Formula & Symmetry & Method & Theoretical band gap [eV] \\
\hline
RbSnAs & P63mc & optB86b-vdW & 0.34 \\